Computed values

| crystal | system | functional | remark | result |
|---|---|---|---|---|
| Mo(CH3NCH2) adspecies on the Si termination of Mo3Si(110) | - | rev-vdW-DF2 | - | net Bader charge on the adsorbate -0.35 e; work function change on adsorption (one adsorbate per 1.35 nm²) -0.41 eV; highest harmonic wavenumber of the adsorbate 3052 cm-1 |
| reaction Ni(iPr-amd)2(g) + 2 SiH4(g) → NiSi2(s) + 2 CH3CH(CH3)NCCH2(g) + 2 CH3CN(g) + C2H2(g) + 8 H2(g) | iPr-amd: N,N'-diisopropylacetamidinate | RPBE//rev-vdW-DF2 | this method missed its lab check, putting depositions too far uphill | electronic reaction energy 5.58 eV; reaction free energy with each gas at 1 bar (200 °C) -2.71 eV; reaction free energy with each gas at 1 bar (300 °C) -4.14 eV; reaction free energy with each gas at 1 bar (400 °C) -5.59 eV |